## orthorhombic BiFeO6PbTi in Imm2, no. 44, +3% biaxial strain in the (001) plane
LDA results
magnetization M: 0.5 Bohr magnetons per atom